{"compound": "diiron silicide (Fe2Si)", "space_group": "I4/mmm", "system": "(001) surface plane, film thickness 17.6 Å", "method": "r2SCAN meta-GGA", "remark": "doubtful: it includes the strain energy of another functional's geometry", "γ_surf [J m-2]": 2.32}
{"compound": "GeSe2", "space_group": "I-42d", "system": "(110) surface, 12.8 Å film", "experimental value": "bulk GeSe2 (amorphous, glass): optical gap = 2.24 eV (approximate)", "method": "DFT (PBE)", "computed E_gap [eV]": 1.45}
{"compound": "LiBC5", "space_group": "Amm2", "method": "WC", "DOS near EF (about ±0.4 eV) [states/eV per atom]": 0.024}
{"compound": "ordered W0.75Mo0.25S2", "space_group": "Pmm2", "system": "substitutional iron impurity at the tungsten site (Fe_W) (site 2 of 3), 1 out of 6", "method": "r2SCAN+D3(BJ)", "net spin magnetic moment per cell [μ_B]": 2.024, "maximum local spin moment [μ_B]": 2.438}